First-principles data

monoclinic HfO2, pair made of O-site N and O-site F / DFT (r2SCAN) (remark: F_O–N_O(+6) may not be converged) / transition level ε(+6/+5) measured from the VBM: -0.36 eV
CuAl0.233Sc0.767O2 (R-3m, rhombohedral), random solid solution / DFT (r2SCAN) / mean nearest-neighbour Al–O distance: 1.94 Å / mean nearest-neighbour Sc–O distance: 2.11 Å
(La0.75Dy0.25)2O3 (Ia-3, cubic), random solid solution / DFT (r2SCAN) / mixing enthalpy: 19.4 meV per atom / regular-solution interaction parameter: 0.259 eV per shared site / ρ: 6.42 g/cm3 / V/V_Vegard − 1: -0.1 %
Sn3WO6 (C2/c), (001) surface, ending in O over Sn / r²SCAN+rVV10 / surface energy σ: 0.27 J/m2